Simulation summary

crystal  system  theory  remark  m*_h,opt [m_e]  Drude plasma frequency [eV]
P-4m2 GaAlAs2 with 6.8×10²⁰ Be atoms/cm³ occupying 6.25% of the Ga positions  ordered alloy, periodically repeated neutral dopants, lattice constants fixed at the undoped r2SCAN values, no SOC  TASK on r²SCAN geometries  the same calculation in HSE06 missed its lab check  0.484  1.40